First-principles data

With r2SCAN ΔSCF on r2SCAN+rVV10 geometries, we obtain for a C atom (bonded to 3 H and Si; one of 3 alike) of intact adsorbed trimethyl(pyrrolidino)silane on O(2×2)/Ru(0001) surface with hcp-site O at 1/4 ML coverage (surface concentration Γ = 0.99 nm⁻²) (remark: its lab check passed, but had no case like this; the hole is probably overscreened in this small cell; a charge-transfer final state, so the main line may lie higher) a core-level C 1s binding energy (from the Fermi level, calibrated to one measured line) of 284.71 eV. With r2SCAN ΔSCF on r2SCAN+rVV10 geometries, we obtain for a C atom (bonded to O and 2 C; one of 2 alike) of intact adsorbed hexafluoroacetylacetone (enol) on fluorinated (-111) face of monoclinic-phase HfO2 carrying 18.3 fluorine atoms per square nanometer (surface concentration Γ = 0.76 nm⁻²) (remark: its lab check passed, but had no case like this; the surface is metastable, as it has a lower form; a bond of the surface opens) a core-level C 1s binding energy (from the vacuum level of the adsorbate-free surface, calibrated to one measured line) of 294.42 eV. With HSE06 ΔSCF on r2SCAN+rVV10 geometries, we obtain for a C atom (in C4H8O; bonded to 3 H and C) of reacted butanal (turned into C5H11O (with CH3 from the slab, on Si)) on α-cristobalite SiO2(101) with OSiMe3 and OH coverages of 2.4 and 2.4 nm⁻² (surface concentration Γ = 0.61 nm⁻²) (remark: its lab check passed, but had no case like this; one of several forms of this termination; other products may be lower) a core-level C 1s binding energy (from the vacuum level of the adsorbate-free surface, calibrated to one measured line) of 289.86 eV. With r2SCAN ΔSCF on r2SCAN+rVV10 geometries, we obtain for a C atom (in C6H15O3Si; bonded to 2 H, O and C; C-O 1.44 Å, C-C 1.51 Å; one of 2 alike) of reacted Si(OEt)4 (split into C6H15O3Si (on W) and C2H5O (on W)) on clean (110) surface of tungsten (surface concentration Γ = 0.88 nm⁻²) (remark: its lab check passed, but had no case like this; other products may be lower) a core-level C 1s binding energy (from the Fermi level, calibrated to one measured line) of 286.29 eV. Calculations on a C atom (in C2H5S; bonded to 3 H and C) of reacted EtSH (split into C2H5S (on Mo) and H (on Mo)) on O(2×1)/Mo(110) with threefold-hollow adsorption at θ_O = 0.5 (surface concentration Γ = 0.89 nm⁻²) with r2SCAN ΔSCF on r2SCAN+rVV10 geometries (remark: its lab check passed, but had no case like this; other products may be lower; the hole is probably overscreened in this small cell) yield a core-level C 1s binding energy (from the Fermi level, calibrated to one measured line) of 284.96 eV. With PBEsol ΔSCF on r2SCAN+rVV10 geometries, we obtain for a C atom (in C2F3O2; bonded to 3 F and C) of reacted CF3COOH (split into C2F3O2 (on Al) and H (on O)) on am-Al2O3 with a surface OH concentration of 7.2 per nm² (surface concentration Γ = 0.90 nm⁻²) (remark: its lab check passed, but had no case like this; one small patch, and a learned potential made the glass; the surface is metastable, as it has a lower form; other products may be lower) a core-level C 1s binding energy (from the vacuum level of the adsorbate-free surface, calibrated to one measured line) of 297.50 eV. With r2SCAN ΔSCF on r2SCAN+rVV10 geometries, we obtain for a C atom (in C9H24HfN3; bonded to 2 H, N and C; one of 3 alike) of the adsorbed product of the step Hf(NEtMe)4 → Hf(NEtMe)3* + NEtMe* on clean Si(100)-p(2×2) surface with asymmetric dimers (surface concentration Γ = 0.85 nm⁻²) (remark: its lab check passed, but had no case like this; the product may have lower forms) a core-level C 1s binding energy (from the vacuum level of the adsorbate-free surface, calibrated to one measured line) of 290.98 eV. With RPBE ΔSCF on r2SCAN+rVV10 geometries, we obtain for a C atom (bonded to O and Mo, and to Ir of the surface; one of 3 alike) of intact adsorbed Mo(CO)6 on clean (111) surface of iridium (surface concentration Γ = 0.98 nm⁻²) (remark: its lab check passed, but had no case like this; at best metastable, as a reacted form is lower) a core-level C 1s binding energy (from the Fermi level, calibrated to one measured line) of 285.78 eV.